{"formula": "TiGaInF6", "sg": "C2, No. 5", "xc": "r²SCAN+U shifted to the HSE06 gap", "lowest photon energy with direct absorption coefficient α_dir ≥ 1 μm⁻¹ [eV]": 3.04, "computed energy difference ΔE (absorption onset minus band gap) [eV]": 0.19, "lowest photon energy with direct absorption coefficient α_dir ≥ 10 μm⁻¹ [eV]": 3.20, "direct optical absorption coefficient α at λ = 589 nm [per μm]": 0.00, "ideal solar cell efficiency for a 0.5 μm thick absorber with direct absorption only [%]": 3.8}
{"formula": "AuClF2", "sg": "Pnna, No. 52", "xc": "r²SCAN+rVV10 shifted to the HSE06 gap", "lowest photon energy with direct absorption coefficient α_dir ≥ 1 μm⁻¹ [eV]": 3.69, "computed energy difference ΔE (absorption onset minus band gap) [eV]": 0.29, "lowest photon energy with direct absorption coefficient α_dir ≥ 10 μm⁻¹ [eV]": 3.86, "direct optical absorption coefficient α at λ = 589 nm [per μm]": 0.00, "ideal solar cell efficiency for a 0.5 μm thick absorber with direct absorption only [%]": 0.8}
{"formula": "C2H8CdCl3N", "sg": "P21/c, No. 14", "xc": "r²SCAN+rVV10 shifted to the HSE06 gap", "lowest photon energy with direct absorption coefficient α_dir ≥ 1 μm⁻¹ [eV]": 6.00, "computed energy difference ΔE (absorption onset minus band gap) [eV]": 0.37, "lowest photon energy with direct absorption coefficient α_dir ≥ 10 μm⁻¹ [eV]": 6.28, "direct optical absorption coefficient α at λ = 589 nm [per μm]": 0.00, "ideal solar cell efficiency for a 0.5 μm thick absorber with direct absorption only [%]": 0.0}
{"formula": "C11H12N6O3", "sg": "Cc, No. 9", "xc": "r²SCAN+rVV10 shifted to the HSE06 gap", "lowest photon energy with direct absorption coefficient α_dir ≥ 1 μm⁻¹ [eV]": 4.19, "computed energy difference ΔE (absorption onset minus band gap) [eV]": 0.04, "lowest photon energy with direct absorption coefficient α_dir ≥ 10 μm⁻¹ [eV]": 4.27, "direct optical absorption coefficient α at λ = 589 nm [per μm]": 0.00, "ideal solar cell efficiency for a 0.5 μm thick absorber with direct absorption only [%]": 0.0}
{"formula": "TlAsO3", "sg": "R-3, No. 148", "xc": "r²SCAN+rVV10 shifted to the HSE06 gap", "lowest photon energy with direct absorption coefficient α_dir ≥ 1 μm⁻¹ [eV]": 3.54, "computed energy difference ΔE (absorption onset minus band gap) [eV]": 0.49, "lowest photon energy with direct absorption coefficient α_dir ≥ 10 μm⁻¹ [eV]": 4.20, "direct optical absorption coefficient α at λ = 589 nm [per μm]": 0.00, "ideal solar cell efficiency for a 0.5 μm thick absorber with direct absorption only [%]": 0.9}
{"formula": "K2Mn2P2O7F2", "sg": "Pbcn, No. 60", "xc": "r²SCAN+U shifted to the HSE06 gap", "lowest photon energy with direct absorption coefficient α_dir ≥ 1 μm⁻¹ [eV]": 6.17, "computed energy difference ΔE (absorption onset minus band gap) [eV]": 1.29, "lowest photon energy with direct absorption coefficient α_dir ≥ 10 μm⁻¹ [eV]": 8.08, "direct optical absorption coefficient α at λ = 589 nm [per μm]": 0.00, "ideal solar cell efficiency for a 0.5 μm thick absorber with direct absorption only [%]": 0.0}
{"formula": "TcLiKCl6", "sg": "P-31c, No. 163", "xc": "r²SCAN+rVV10 shifted to the HSE06 gap", "lowest photon energy with direct absorption coefficient α_dir ≥ 1 μm⁻¹ [eV]": 3.40, "computed energy difference ΔE (absorption onset minus band gap) [eV]": 0.08, "lowest photon energy with direct absorption coefficient α_dir ≥ 10 μm⁻¹ [eV]": 3.53, "direct optical absorption coefficient α at λ = 589 nm [per μm]": 0.00, "ideal solar cell efficiency for a 0.5 μm thick absorber with direct absorption only [%]": 1.3}
{"formula": "PdSrRaF6", "sg": "Aea2, No. 41", "xc": "r²SCAN shifted to the HSE06 gap", "lowest photon energy with direct absorption coefficient α_dir ≥ 1 μm⁻¹ [eV]": 4.39, "computed energy difference ΔE (absorption onset minus band gap) [eV]": 0.36, "lowest photon energy with direct absorption coefficient α_dir ≥ 10 μm⁻¹ [eV]": 6.73, "direct optical absorption coefficient α at λ = 589 nm [per μm]": 0.00, "ideal solar cell efficiency for a 0.5 μm thick absorber with direct absorption only [%]": 0.0}
{"formula": "C12H12BF2N3O", "sg": "P-1, No. 2", "xc": "r²SCAN+rVV10 shifted to the HSE06 gap", "lowest photon energy with direct absorption coefficient α_dir ≥ 1 μm⁻¹ [eV]": 3.39, "computed energy difference ΔE (absorption onset minus band gap) [eV]": 0.02, "lowest photon energy with direct absorption coefficient α_dir ≥ 10 μm⁻¹ [eV]": 3.39, "direct optical absorption coefficient α at λ = 589 nm [per μm]": 0.00, "ideal solar cell efficiency for a 0.5 μm thick absorber with direct absorption only [%]": 1.8}
{"formula": "NiMgSi2O6", "sg": "C2/c, No. 15", "xc": "r²SCAN+U shifted to the HSE06 gap", "lowest photon energy with direct absorption coefficient α_dir ≥ 1 μm⁻¹ [eV]": 6.01, "computed energy difference ΔE (absorption onset minus band gap) [eV]": 0.12, "lowest photon energy with direct absorption coefficient α_dir ≥ 10 μm⁻¹ [eV]": 6.73, "direct optical absorption coefficient α at λ = 589 nm [per μm]": 0.00, "ideal solar cell efficiency for a 0.5 μm thick absorber with direct absorption only [%]": 0.0}
{"formula": "V2CsSbO8", "sg": "P-3, No. 147", "xc": "r²SCAN shifted to the HSE06 gap", "lowest photon energy with direct absorption coefficient α_dir ≥ 1 μm⁻¹ [eV]": 4.59, "computed energy difference ΔE (absorption onset minus band gap) [eV]": 0.12, "lowest photon energy with direct absorption coefficient α_dir ≥ 10 μm⁻¹ [eV]": 5.19, "direct optical absorption coefficient α at λ = 589 nm [per μm]": 0.00, "ideal solar cell efficiency for a 0.5 μm thick absorber with direct absorption only [%]": 0.0}
{"formula": "Cs2PoF6", "sg": "P-3m1, No. 164", "xc": "r²SCAN shifted to the HSE06 gap+SOC", "lowest photon energy with direct absorption coefficient α_dir ≥ 1 μm⁻¹ [eV]": 4.99, "computed energy difference ΔE (absorption onset minus band gap) [eV]": 0.07, "lowest photon energy with direct absorption coefficient α_dir ≥ 10 μm⁻¹ [eV]": 4.99, "direct optical absorption coefficient α at λ = 589 nm [per μm]": 0.00, "ideal solar cell efficiency for a 0.5 μm thick absorber with direct absorption only [%]": 0.0}
{"formula": "K4MnMo4O15", "sg": "P-3", "xc": "r²SCAN+U shifted to the HSE06 gap", "lowest photon energy with direct absorption coefficient α_dir ≥ 1 μm⁻¹ [eV]": 4.04, "computed energy difference ΔE (absorption onset minus band gap) [eV]": 0.00, "lowest photon energy with direct absorption coefficient α_dir ≥ 10 μm⁻¹ [eV]": 4.42, "direct optical absorption coefficient α at λ = 589 nm [per μm]": 0.00, "ideal solar cell efficiency for a 0.5 μm thick absorber with direct absorption only [%]": 0.0}
{"formula": "Tl3IF2", "sg": "P21/m", "xc": "r²SCAN shifted to the HSE06 gap+SOC", "lowest photon energy with direct absorption coefficient α_dir ≥ 1 μm⁻¹ [eV]": 3.12, "computed energy difference ΔE (absorption onset minus band gap) [eV]": 0.33, "lowest photon energy with direct absorption coefficient α_dir ≥ 10 μm⁻¹ [eV]": 3.38, "direct optical absorption coefficient α at λ = 589 nm [per μm]": 0.00, "ideal solar cell efficiency for a 0.5 μm thick absorber with direct absorption only [%]": 3.2}
{"formula": "C22H26Cl2N6Pd", "sg": "P-1, No. 2", "xc": "r²SCAN+rVV10 shifted to the HSE06 gap", "lowest photon energy with direct absorption coefficient α_dir ≥ 1 μm⁻¹ [eV]": 4.19, "computed energy difference ΔE (absorption onset minus band gap) [eV]": 0.13, "lowest photon energy with direct absorption coefficient α_dir ≥ 10 μm⁻¹ [eV]": 4.28, "direct optical absorption coefficient α at λ = 589 nm [per μm]": 0.00, "ideal solar cell efficiency for a 0.5 μm thick absorber with direct absorption only [%]": 0.0}
{"formula": "In2MnCaCl6", "sg": "R-3, No. 148", "xc": "r²SCAN+U+rVV10 shifted to the HSE06 gap", "lowest photon energy with direct absorption coefficient α_dir ≥ 1 μm⁻¹ [eV]": 4.42, "computed energy difference ΔE (absorption onset minus band gap) [eV]": 0.04, "lowest photon energy with direct absorption coefficient α_dir ≥ 10 μm⁻¹ [eV]": 4.49, "direct optical absorption coefficient α at λ = 589 nm [per μm]": 0.00, "ideal solar cell efficiency for a 0.5 μm thick absorber with direct absorption only [%]": 0.0}
{"formula": "BiF3", "sg": "Cmcm, No. 63", "xc": "r²SCAN shifted to the HSE06 gap+SOC", "lowest photon energy with direct absorption coefficient α_dir ≥ 1 μm⁻¹ [eV]": 5.52, "computed energy difference ΔE (absorption onset minus band gap) [eV]": 0.00, "lowest photon energy with direct absorption coefficient α_dir ≥ 10 μm⁻¹ [eV]": 5.68, "direct optical absorption coefficient α at λ = 589 nm [per μm]": 0.00, "ideal solar cell efficiency for a 0.5 μm thick absorber with direct absorption only [%]": 0.0}
{"formula": "SrH4S3O12", "sg": "P-1, No. 2", "xc": "r²SCAN+rVV10 shifted to the HSE06 gap", "lowest photon energy with direct absorption coefficient α_dir ≥ 1 μm⁻¹ [eV]": 9.27, "computed energy difference ΔE (absorption onset minus band gap) [eV]": 1.18, "lowest photon energy with direct absorption coefficient α_dir ≥ 10 μm⁻¹ [eV]": 9.86, "direct optical absorption coefficient α at λ = 589 nm [per μm]": 0.00, "ideal solar cell efficiency for a 0.5 μm thick absorber with direct absorption only [%]": 0.0}
{"formula": "PaNdO4", "sg": "R-3m, No. 166", "xc": "r²SCAN shifted to the HSE06 gap", "remark": "4f levels left out", "lowest photon energy with direct absorption coefficient α_dir ≥ 1 μm⁻¹ [eV]": 5.24, "computed energy difference ΔE (absorption onset minus band gap) [eV]": 0.24, "lowest photon energy with direct absorption coefficient α_dir ≥ 10 μm⁻¹ [eV]": 5.41, "direct optical absorption coefficient α at λ = 589 nm [per μm]": 0.00, "ideal solar cell efficiency for a 0.5 μm thick absorber with direct absorption only [%]": 0.0}
{"formula": "FrH2I", "sg": "Pmmn", "xc": "r²SCAN+rVV10 shifted to the HSE06 gap", "lowest photon energy with direct absorption coefficient α_dir ≥ 1 μm⁻¹ [eV]": 5.43, "computed energy difference ΔE (absorption onset minus band gap) [eV]": 0.15, "lowest photon energy with direct absorption coefficient α_dir ≥ 10 μm⁻¹ [eV]": 5.57, "direct optical absorption coefficient α at λ = 589 nm [per μm]": 0.00, "ideal solar cell efficiency for a 0.5 μm thick absorber with direct absorption only [%]": 0.0}
{"formula": "LiMnAs2O7", "sg": "P1", "xc": "r²SCAN+U shifted to the HSE06 gap", "lowest photon energy with direct absorption coefficient α_dir ≥ 1 μm⁻¹ [eV]": 3.04, "computed energy difference ΔE (absorption onset minus band gap) [eV]": 0.21, "lowest photon energy with direct absorption coefficient α_dir ≥ 10 μm⁻¹ [eV]": 4.49, "direct optical absorption coefficient α at λ = 589 nm [per μm]": 0.00, "ideal solar cell efficiency for a 0.5 μm thick absorber with direct absorption only [%]": 3.3}
{"formula": "C16H28O2S2Si4", "sg": "P-1", "xc": "r²SCAN+rVV10 shifted to the HSE06 gap", "lowest photon energy with direct absorption coefficient α_dir ≥ 1 μm⁻¹ [eV]": 4.90, "computed energy difference ΔE (absorption onset minus band gap) [eV]": 0.15, "lowest photon energy with direct absorption coefficient α_dir ≥ 10 μm⁻¹ [eV]": 4.95, "direct optical absorption coefficient α at λ = 589 nm [per μm]": 0.00, "ideal solar cell efficiency for a 0.5 μm thick absorber with direct absorption only [%]": 0.0}
{"formula": "Pu2Cs3Br9", "sg": "P-3m1, No. 164", "xc": "r²SCAN+rVV10 shifted to the HSE06 gap", "lowest photon energy with direct absorption coefficient α_dir ≥ 1 μm⁻¹ [eV]": 3.58, "computed energy difference ΔE (absorption onset minus band gap) [eV]": 0.27, "lowest photon energy with direct absorption coefficient α_dir ≥ 10 μm⁻¹ [eV]": 5.48, "direct optical absorption coefficient α at λ = 589 nm [per μm]": 0.00, "ideal solar cell efficiency for a 0.5 μm thick absorber with direct absorption only [%]": 0.6}
{"formula": "PrK2Br5", "sg": "Pnma, No. 62", "xc": "r²SCAN+rVV10 shifted to the HSE06 gap", "remark": "4f levels left out", "lowest photon energy with direct absorption coefficient α_dir ≥ 1 μm⁻¹ [eV]": 5.22, "computed energy difference ΔE (absorption onset minus band gap) [eV]": 0.13, "lowest photon energy with direct absorption coefficient α_dir ≥ 10 μm⁻¹ [eV]": 5.33, "direct optical absorption coefficient α at λ = 589 nm [per μm]": 0.00, "ideal solar cell efficiency for a 0.5 μm thick absorber with direct absorption only [%]": 0.0}
{"formula": "C14H8S4", "sg": "Cc, No. 9", "xc": "r²SCAN+rVV10 shifted to the HSE06 gap", "lowest photon energy with direct absorption coefficient α_dir ≥ 1 μm⁻¹ [eV]": 2.84, "computed energy difference ΔE (absorption onset minus band gap) [eV]": 0.01, "lowest photon energy with direct absorption coefficient α_dir ≥ 10 μm⁻¹ [eV]": 3.31, "direct optical absorption coefficient α at λ = 589 nm [per μm]": 0.00, "ideal solar cell efficiency for a 0.5 μm thick absorber with direct absorption only [%]": 5.9}
{"formula": "GdSrBaSbO6", "sg": "P-1, No. 2", "xc": "r²SCAN shifted to the HSE06 gap", "lowest photon energy with direct absorption coefficient α_dir ≥ 1 μm⁻¹ [eV]": 5.88, "computed energy difference ΔE (absorption onset minus band gap) [eV]": 0.25, "lowest photon energy with direct absorption coefficient α_dir ≥ 10 μm⁻¹ [eV]": 6.18, "direct optical absorption coefficient α at λ = 589 nm [per μm]": 0.00, "ideal solar cell efficiency for a 0.5 μm thick absorber with direct absorption only [%]": 0.0}
{"formula": "PbP2F12", "sg": "P-4m2, No. 115", "xc": "r²SCAN shifted to the HSE06 gap+SOC", "lowest photon energy with direct absorption coefficient α_dir ≥ 1 μm⁻¹ [eV]": 6.84, "computed energy difference ΔE (absorption onset minus band gap) [eV]": 0.03, "lowest photon energy with direct absorption coefficient α_dir ≥ 10 μm⁻¹ [eV]": 6.88, "direct optical absorption coefficient α at λ = 589 nm [per μm]": 0.00, "ideal solar cell efficiency for a 0.5 μm thick absorber with direct absorption only [%]": 0.0}
{"formula": "Sr4NaF10", "sg": "C2/m, No. 12", "xc": "r²SCAN shifted to the HSE06 gap", "lowest photon energy with direct absorption coefficient α_dir ≥ 1 μm⁻¹ [eV]": 3.44, "computed energy difference ΔE (absorption onset minus band gap) [eV]": 0.00, "lowest photon energy with direct absorption coefficient α_dir ≥ 10 μm⁻¹ [eV]": 3.55, "direct optical absorption coefficient α at λ = 589 nm [per μm]": 0.00, "ideal solar cell efficiency for a 0.5 μm thick absorber with direct absorption only [%]": 1.5}
{"formula": "MnCrF4", "sg": "P21/c", "xc": "r²SCAN+U shifted to the HSE06 gap", "lowest photon energy with direct absorption coefficient α_dir ≥ 1 μm⁻¹ [eV]": 3.88, "computed energy difference ΔE (absorption onset minus band gap) [eV]": 0.28, "lowest photon energy with direct absorption coefficient α_dir ≥ 10 μm⁻¹ [eV]": 6.05, "direct optical absorption coefficient α at λ = 589 nm [per μm]": 0.00, "ideal solar cell efficiency for a 0.5 μm thick absorber with direct absorption only [%]": 0.2}
{"formula": "RaRb2Br4", "sg": "I-42d, No. 122", "xc": "r²SCAN+rVV10 shifted to the HSE06 gap", "lowest photon energy with direct absorption coefficient α_dir ≥ 1 μm⁻¹ [eV]": 5.45, "computed energy difference ΔE (absorption onset minus band gap) [eV]": 0.08, "lowest photon energy with direct absorption coefficient α_dir ≥ 10 μm⁻¹ [eV]": 6.36, "direct optical absorption coefficient α at λ = 589 nm [per μm]": 0.00, "ideal solar cell efficiency for a 0.5 μm thick absorber with direct absorption only [%]": 0.0}
{"formula": "Cu3ZnV4O14", "sg": "P1", "xc": "r²SCAN shifted to the HSE06 gap", "lowest photon energy with direct absorption coefficient α_dir ≥ 1 μm⁻¹ [eV]": 3.66, "computed energy difference ΔE (absorption onset minus band gap) [eV]": 0.32, "lowest photon energy with direct absorption coefficient α_dir ≥ 10 μm⁻¹ [eV]": 3.82, "direct optical absorption coefficient α at λ = 589 nm [per μm]": 0.00, "ideal solar cell efficiency for a 0.5 μm thick absorber with direct absorption only [%]": 0.6}
{"formula": "RbK3Tl4Cl8", "sg": "R-3m", "xc": "r²SCAN+rVV10 shifted to the HSE06 gap", "lowest photon energy with direct absorption coefficient α_dir ≥ 1 μm⁻¹ [eV]": 4.76, "computed energy difference ΔE (absorption onset minus band gap) [eV]": 0.28, "lowest photon energy with direct absorption coefficient α_dir ≥ 10 μm⁻¹ [eV]": 5.21, "direct optical absorption coefficient α at λ = 589 nm [per μm]": 0.00, "ideal solar cell efficiency for a 0.5 μm thick absorber with direct absorption only [%]": 0.0}